{"formula": "rutile TiO2", "sg": "P42/mnm", "case": "Al on Ti's site, net spin 2 μB at charge +1 and 1 μB at charge 0", "xc": "HISS", "remark": "depends on the cell's size; such values missed their lab check", "vertical luminescence energy for conduction-band electron capture, initial defect charge +1 [eV]": 1.65}
{"formula": "CoH(PF3)3(ads) on (Co,Si)-terminated CoSi(100) (Si precoverage = 15.4 atoms/nm²)", "case": "1.56 nm² cell", "xc": "RPBE//rev-vdW-DF2", "remark": "the same calculation in rev-vdW-DF2 missed its lab check on clean surfaces; the layer is metastable; the clean surface was searched harder than the layer", "ΔΔE_ads vs. clean surface (positive = weaker binding) [eV]": 0.37}
{"formula": "a-Si2N2O with coverages of 1.7 nm⁻² for NH2, 3.4 nm⁻² for OH and 3.4 nm⁻² for NH", "case": "etch step (*NH)(*O)Si(OH)2 + H2O(g) + H2O(g) → (*NH)Si(OH)3 + *OH + H2O(g) (H2O breaking the Si-O back bond, with a second H2O as the proton's relay; once the site has reacted with 1 H2O), at the Si that starts bonded to O at 1.62, O at 1.63, O at 1.66 and N at 1.71 Å, whose 1.66 Å bond breaks, 1.18 nm² cell", "xc": "rev-vdW-DF2//r2SCAN+rVV10", "remark": "r2SCAN+rVV10 missed its lab check on barriers; a higher saddle may lie on the way; its edge-sharing tetrahedra may be unusually reactive; one patch of a glass that a learned potential made; one site of one small amorphous model; the saddle covers only a later part of the step; the saddle covers only part of the step; the surface is metastable, as it has a lower form", "backward barrier from the surface-bound products [eV]": 1.04}
{"formula": "the reaction AlI3* → AlI2* + I* on Al/Co-terminated CoAl(110) precovered with 6.6 Cl per nm²", "case": "0.91 nm² cell", "xc": "harmonic transition-state theory on RPBE//rev-vdW-DF2", "remark": "the saddle has no imaginary mode on a rigid slab; the layer rearranges into a higher form than its reference, and a lower one may exist; any barrier to entering the layer is left out; may be too fast, as any rise to the separated fragments isn't counted", "log10 of the reactive sticking coefficient at 300 °C, neglecting site blocking by the layer": -16.0}
{"formula": "Al(hfac) adsorbed on Rh(100)", "case": "hfac: hexafluoroacetylacetonate", "xc": "RPBE//rev-vdW-DF2", "remark": "the same calculation in rev-vdW-DF2 missed its lab check", "ΔE_f (vs. Al(s), H2O(g), CH4(g), HF(g), H2(g)) [eV]": 9.50}
{"formula": "reaction chd* → cyclo[CH2CHCHCHCHCH]* + H* on Ru(0001) precovered with 2.9 tmm per nm²", "case": "1.02 nm² cell, chd: 1,3-cyclohexadiene, tmm: trimethylenemethane", "xc": "rev-vdW-DF2", "transition-state C–H bond length for the bond being broken [Å]": 1.50, "transition-state imaginary-mode wavenumber with immobile slab atoms, sign dropped [cm⁻¹]": 847, "net Bader charge on the adsorbate in the activated complex [e]": -0.49, "ZPE difference between transition state and initial state [eV]": -0.10}
{"formula": "the reaction cyclo[C(CH3)(SiCl2)CHCHCHCH]* → (MeCp)* + SiCl2* on Sc/Si-terminated ScSi(010) (axes c < a < b)", "xc": "optB88-vdW//rev-vdW-DF2", "remark": "the same calculation in rev-vdW-DF2 missed its lab check; the path may rise further; the barrier may be far too high, as the path may not begin at the reactant's lowest pose; only an estimate, as no saddle converged; further bonds break past the saddle", "activation energy (E_a) relative to the adsorbed reactant state [eV]": 0.27}
{"formula": "O vacancy in the vicinity of the a-SiO2/a-Y2O3 interface", "case": "3.0 Å into the amorphous SiO2 from interface 1, at a site bonded to 2 Si", "xc": "HSE06 hybrid DFT", "remark": "one site in one model; a nearby site is lower; a lower state of another sort isn't counted; includes a wider rearrangement of the stack; not converged with the cell's size; this method missed its lab check", "effective U for charge state +1 [eV]": -2.64}
{"formula": "a regular Ge-Ge bond near the interface of nitrided GeO2 on Ge(001)", "case": "0.1 Å into the amorphous GeO2 from interface 2, at a site bonded to 3 Ge + 1 O, Fermi level at the VBM of Ge", "xc": "r2SCAN meta-GGA", "remark": "one site in one model; not checked against measurements", "formation energy from the neutral site as built, charge 0 [eV]": 0.00, "formation energy from the neutral site as built, charge -2 [eV]": 1.92}
{"formula": "(2×1)-reconstructed Si(100) surface with each dimer atom capped by a single Cl", "case": "etch step (*Si)2(*SiCl)SiCl → the surface without it + SiCl2(g) (SiCl2 leaving, with its neighbour's Cl; doped with As; As in place of a subsurface Si, two bonds from the site), 1.18 nm² cell", "xc": "r2SCAN+rVV10", "remark": "for the first to leave a perfect terrace; for very heavy doping, and the dopant's effect is uncertain by about 0.1 eV", "outward surface dipole change per cell from before to after the step, with any gas-phase product removed [e Å]": -0.06}
{"formula": "alpha-Al2O3", "sg": "R-3c", "case": "Si on Al's site next to Zr on Al's site, charge -1, spin 1/2, about C1 symmetry, nucleus: O with 2 Al at 1.71 to 1.75 Å and 1 Zr at 2.11 Å, 2.11 Å from the atom with the most spin", "xc": "DD-PBE0 on HSE06 geometries", "remark": "this charge is never the stable one", "¹⁷O A_iso [MHz]": -4.73, "axial component of the ¹⁷O hyperfine tensor, (A∥ − A_iso)/2 [MHz]": -7.01, "quadrupolar coupling constant χ of oxygen-17 [MHz]": -3.23, "net spin within the atom's Voronoi cell [electrons]": 0.069}
{"formula": "bare GaAs (110) substrate", "case": "F atom (bonded to 2 Ga of the surface) of reacted SF6 (split into F3S (with no bond to the surface) and 3 × F (on Ga)), coverage 0.74 per nm²", "xc": "HSE06 ΔSCF on r2SCAN+rVV10 geometries", "remark": "its lab check passed, but had no case like this; other products may be lower", "F 1s binding energy (referenced to the vacuum level of the adsorbate-free surface, calibrated to one measured line) [eV]": 689.51}
{"formula": "beta-Ga2O3", "case": "complex of Fe on the Ga site and Li on the Ga site (Fe_Ga–Li_Ga), charge +1, spin 3, on the Ga site with 4 O at a mean 1.84 Å and the Ga site with 6 O at a mean 2.00 Å, about C1 symmetry, nucleus: Fe with 6 O at 1.71 to 2.13 Å, part of the defect and with the most spin", "xc": "HSE06 hybrid DFT", "remark": "transition-metal guests' couplings missed their lab check; the orbital term is left out, and may be large", "principal component of the ⁵⁷Fe hyperfine tensor (smallest in absolute value) [MHz]": -8.13, "⁵⁷Fe hyperfine principal value of intermediate magnitude [MHz]": -11.4, "principal ⁵⁷Fe hyperfine coupling constant of largest magnitude [MHz]": -17.9, "core polarisation contribution to the ⁵⁷Fe Fermi contact coupling [MHz]": -20.4}
{"formula": "θ-TaN", "sg": "P-6m2", "case": "Pt migration by the vacancy mechanism, path: the lowest for long-range travel within one plane, on Ta's site, paired with a vacancy of Ta", "xc": "RPBE", "remark": "not checked against measurements", "lowest principal value of the migration dipole tensor, P_saddle − ⟨P_ground⟩ with the ground state averaged over its orientations (positive when it dilates the lattice) [eV]": 1.0, "second-largest eigenvalue of the migration dipole tensor P_sad − ⟨P_gs⟩, ground state averaged over its orientations, positive sign for dilation [eV]": 2.8, "largest principal value of the saddle-point elastic dipole tensor relative to the orientationally averaged ground-state dipole tensor (positive for lattice expansion) [eV]": 14.2}
{"formula": "amorphous Ga-Zn mixed oxide with a molar Ga-to-Zn ratio of 1:2", "case": "O atom (of a hydroxyl; neighbours Ga at 1.91 Å (which has 4 O), Zn at 1.96 Å (3 O), Zn at 2.18 Å (5 O); H at 1.008 Å; 1.01 Å from the defect) at an O vacancy holding two H (charge +2; as one H on metal and a hydroxyl; the missing O was bonded to 1 Ga and 3 Zn; nearest metals Zn at 1.7 Å, Zn at 2.0 Å, Zn at 2.9 Å, Ga at 3.0 Å and Zn at 3.1 Å)", "xc": "HSE06 on r2SCAN geometries", "remark": "such values missed their lab check; a learned potential made the glass; includes a lasting rearrangement of the glass", "C_Q (e²qQ/h) of ¹⁷O [MHz]": 4.55, "EFG tensor asymmetry": 0.68}
{"formula": "gaseous tetrakis(isocyanato)silane (Si(NCO)4)", "case": "O atom (bonded to C; one of 4 alike), isolated molecule", "xc": "all-electron r2SCAN ΔSCF on r2SCAN+rVV10 geometries", "ΔE_B(O 1s) relative to O bound to 2 H in H2O(g) [eV]": 0.24}
{"formula": "Cl-passivated Si(110)", "case": "neutral S atom on Si's site, 1.25 nm² cell", "xc": "r2SCAN+rVV10", "remark": "includes the strain of a crowded layer; the dopant has lost some of that site's bonds", "average S–host bond length in the topmost atomic layer [Å]": 2.31, "mean distance from S in the third atomic layer to its bonded host neighbours [Å]": 2.33}
{"formula": "monoclinic ZrO2", "sg": "P21/c", "case": "complex of Ti on the Zr site and an O interstitial (Ti_Zr–O_i), charge -1, spin 1/2, about C1 symmetry, nucleus: Zr with 7 O at 2.06 to 2.28 Å, 3.2 Å from the atom with the most spin", "xc": "HSE06 hybrid DFT", "remark": "this charge is never the stable one; the isotropic part is numerically unsure by about 3 MHz; the isotropic part lacks core polarization", "⁹¹Zr principal hyperfine coupling constant of smallest magnitude [MHz]": 6.19, "⁹¹Zr principal hyperfine coupling constant of intermediate magnitude [MHz]": 6.40, "⁹¹Zr hyperfine interaction tensor eigenvalue of greatest magnitude [MHz]": 7.04}
{"formula": "α-PbO2-type TiO2 with 1 Zn and 1 W both substituting for Ti per 16 formula units", "case": "lowest arrangement found, stress-free", "xc": "HSE06 on r2SCAN+rVV10 geometries", "remark": "the same calculation in r2SCAN+rVV10 missed its lab check; these methods wrongly put other TiO2 phases below rutile; the α-PbO2-type cell's phonons weren't tested", "energy with the rutile phase taken as zero [meV per formula unit]": 2.0}
{"formula": "individual Na atom on an uncovered AlN(10-10) substrate", "xc": "HSE06//r2SCAN+rVV10", "remark": "the same calculation in r2SCAN+rVV10 missed its lab check on barriers", "activation energy for adatom hopping in the second easiest direction [eV]": 0.717}
{"formula": "TiO2 (anatase, 16 f.u.) with In on 1 of the Ti sites and F on 1 of the O sites", "case": "lowest arrangement found, stress-free, space group Pmm2", "xc": "r2SCAN+rVV10", "remark": "not checked against measurements", "In effective coordination number": 5.8, "maximum displacement of indium atoms from their ideal sites [Å]": 0.01, "maximum displacement of oxygen atoms from their ideal sites [Å]": 0.28, "maximum displacement of fluorine atoms from their ideal sites [Å]": 0.41}
{"formula": "the gas-phase dissociative electron attachment e⁻ + Pt(vtms)(CO)2 → Pt(vtms)(CO)⁻ + CO", "case": "vtms: vinyltrimethylsilane", "xc": "r2SCAN-D4//ωB97X-D3(BJ)", "remark": "not checked against measurements", "thermochemical threshold at 0 K [eV]": 0.49}
{"formula": "an O vacancy in amorphous InGaZnO4 of low density (5.24 g/cm³)", "xc": "DD-PBE0", "remark": "a learned potential made the glass; not checked against measurements", "SD of the (+2/0) CTL over sites [eV]": 0.42}
{"formula": "the reaction Ir(EtCp)(chd)* → Ir(cyclo[CH2CHCHCHCHCH])(EtCp)* + H* on Ir(100)", "case": "chd: 1,3-cyclohexadiene", "xc": "harmonic transition-state theory on optB88-vdW//rev-vdW-DF2", "remark": "the same calculation in rev-vdW-DF2 missed its lab check on barriers; an adsorbed state has a lower form, perhaps behind a barrier", "log10 of the forward rate constant in s⁻¹ at 200 °C": 6.2, "log10 of the forward rate constant in s⁻¹ at 300 °C": 7.4, "log10 of the forward rate constant in s⁻¹ at 400 °C": 8.2}